{"formula": "polonium(10-10) surface", "sg": "#166", "case": "12.4 Å slab", "xc": "PBEsol", "average nearest-neighbor distance ⟨d_NN⟩ [Å]": 3.071, "film thickness (nucleus to nucleus) [Å]": 10.49, "shortest interatomic distance [Å]": 2.993}